At the r²SCAN level, interstitial H in Ba8Pd11 (space group R-3m) shows a total magnetic moment of the cell with one extra H atom relative to the pristine cell of -0.58 μB.